β-FeSO<sub>4</sub>; r2SCANh; r²SCANh bandgap E<sub>g</sub> 3.06 eV; offset of the lowest direct bandgap above the fundamental bandgap with the r2SCANh hybrid functional 0.00 eV
lanthanum nickel aluminum oxide (La<sub>2</sub>NiAlO<sub>6</sub>) (space group #12); r2SCANh; r²SCANh bandgap E<sub>g</sub> 1.44 eV; offset of the lowest direct bandgap above the fundamental bandgap with the r2SCANh hybrid functional 0.20 eV
MnTiBr5 (space group C2/m); r2SCANh; r²SCANh bandgap E<sub>g</sub> 2.20 eV; offset of the lowest direct bandgap above the fundamental bandgap with the r2SCANh hybrid functional 0.03 eV
sodium copper fluoride (NaCuF<sub>3</sub>) (space group #72); r2SCANh; r²SCANh bandgap E<sub>g</sub> 3.19 eV; offset of the lowest direct bandgap above the fundamental bandgap with the r2SCANh hybrid functional 0.06 eV
MnH₂F₄ (space group Fdd2, #43); r2SCANh; r²SCANh bandgap E<sub>g</sub> 5.29 eV; offset of the lowest direct bandgap above the fundamental bandgap with the r2SCANh hybrid functional 0.00 eV
calcium nickel cobalt oxide (CaNiCo<sub>3</sub>O<sub>8</sub>) (space group #166); r2SCANh; r²SCANh bandgap E<sub>g</sub> 0.66 eV; offset of the lowest direct bandgap above the fundamental bandgap with the r2SCANh hybrid functional 0.16 eV
rubidium technetium iodide (Rb<sub>2</sub>TcI<sub>6</sub>) (space group #225); r2SCANh; r²SCANh bandgap E<sub>g</sub> 1.71 eV; offset of the lowest direct bandgap above the fundamental bandgap with the r2SCANh hybrid functional 0.00 eV
lithium rhenium oxide (Li<sub>2</sub>ReO<sub>4</sub>) (space group #64); r2SCANh; r²SCANh bandgap E<sub>g</sub> 1.47 eV; offset of the lowest direct bandgap above the fundamental bandgap with the r2SCANh hybrid functional 0.14 eV